* Nb<sub>3</sub>S<sub>2</sub>Te<sub>4</sub> (C2/m): r2SCAN+rVV10 magnetization M 0.00 Bohr magnetons per atom
* nickel zinc silicide (Ni<sub>4</sub>Zn<sub>3</sub>Si) (Im-3m): r2SCAN magnetization M 0.00 Bohr magnetons per atom
* pyrochlore O<sub>7</sub>Ti<sub>2</sub>Y<sub>2</sub>: r2SCAN+rVV10 magnetization M 0.00 Bohr magnetons per atom
* zinc aluminum telluride (Zn<sub>3</sub>Al<sub>2</sub>Te<sub>6</sub>) (R3): r2SCAN magnetization M 0.00 Bohr magnetons per atom
* F<sub>4</sub>K<sub>2</sub>OTe (Cmcm): r2SCAN+rVV10 magnetization M 0.00 Bohr magnetons per atom
* Fe-Ga compound Fe<sub>8</sub>Ga (I4/mmm): r2SCAN+rVV10 magnetization M 2.30 Bohr magnetons per atom
* Sc-Rh-In compound ScRh<sub>4</sub>In<sub>3</sub> (I4/mmm): LDA magnetization M 0.00 Bohr magnetons per atom
* Ho2GaSe (Cmcm): r2SCAN (remark: 4f moments left out) magnetization M 0.00 Bohr magnetons per atom
* Ag<sub>2</sub>BeSe<sub>4</sub>Si (I-4): HSE06 magnetization M 0.00 Bohr magnetons per atom
* YScSe2 (R-3m): r2SCANh magnetization M 0.00 Bohr magnetons per atom
* Ir2Zn5 (C2/c): r2SCAN magnetization M 0.00 Bohr magnetons per atom
* Ca-Au-Sn compound CaAu<sub>3</sub>Sn<sub>2</sub> (Pnma): r2SCAN magnetization M 0.00 Bohr magnetons per atom
* rubidium yttrium fluoride (Rb<sub>3</sub>YF<sub>6</sub>) (I4/mmm): r2SCAN magnetization M 0.00 Bohr magnetons per atom
* iron platinum silicide (Fe<sub>64</sub>PtSi<sub>63</sub>) (Pm-3m): r2SCAN (remark: the magnetic order is undecided) magnetization M 0.00 Bohr magnetons per atom
* C<sub>2</sub>F<sub>5</sub>LaN<sub>4</sub>Sr<sub>3</sub> (Cm): r2SCAN+rVV10 magnetization M 0.00 Bohr magnetons per atom
* barium tin chloride (BaSn<sub>2</sub>Cl<sub>6</sub>) (C2/m): HSE06+D3 magnetization M 0.00 Bohr magnetons per atom